## NaLi2Bi (P-3m1)
r2SCAN+rVV10 results
calculated Eg^dir: 0.81 eV

## BaCu2GeS4 (P3121), neutral Cu-site vacancy (V_{Cu})
r2SCAN meta-GGA results
vacancy-induced Δμ_tot: 0.00 μ_B